According to DFT (PBE), GaAlO3 (Cm) ((001) plane strained biaxially by +0.5%) has a m_e* of 0.31 mₑ.
At the DFT (PBEsol) level, Sc2AlGaN4 (Pmmm) shows a m_e* of 0.27 mₑ.
At the rev-vdW-DF2 level, W4S3Se4Te (Cm) ([010] axis strained uniaxially by -0.8%) (remark: doubtful) shows a m_e* of 0.53 mₑ.
At the DFT (PBE) level, KLaTi2O6 (P4/mmm) (remark: doubtful) shows a m_e* of 0.63 mₑ.
According to GLLB-SC, ordered Hg0.5Zn0.5S (Cm) ((001) plane strained biaxially by -0.8%) has a m_e* of 0.12 mₑ.
At the BLYP level, SrCaTi2O6 (I-42m) (remark: doubtful) shows a m_e* of 0.83 mₑ.
At the DFT (PBEsol) level, a nanosheet of In6TeS5 (+1.5% uniaxial strain along the shortest lattice vector, other dimensions fixed) shows a m_e* of 0.22 mₑ.
According to BLYP+D3, Cd2ZnTe3 (Cm) ([001] axis strained uniaxially by +1%) has a m_e* of 0.05 mₑ.
At the DFT (PBEsol) level, a nanosheet of SnO shows a m_e* of 0.92 mₑ.
According to DFT (PBE), YSc2AlN4 (P2) has a m_e* of 0.38 mₑ.
At the DFT (PBE) level, CdHg2Zn5S8 (Pm) shows a m_e* of 0.15 mₑ.
According to GFN1-xTB (tight binding), WMoS3Se (R3m) ((0001) plane strained biaxially by +1.5%) has a m_e* of 0.74 mₑ.
At the DFT (r2SCAN) level, Cu3NbSe3S (R3m) (+2% biaxial strain in the (11-20) plane, other dimensions held) (remark: doubtful) shows a m_e* of 1.11 mₑ.
At the rSCAN level, ordered Ge0.125Si0.875 (Amm2) ((100) plane strained biaxially by +1%) shows a m_e* of 0.32 mₑ.
At the rSCAN level, Na2PdC2 (P-3m1) (P = 10 GPa) shows a m_e* of 0.19 mₑ.
According to PBE+D3(BJ), AuBr (P42/ncm) (-2.4% biaxial strain in the (001) plane) has a m_e* of 0.60 mₑ.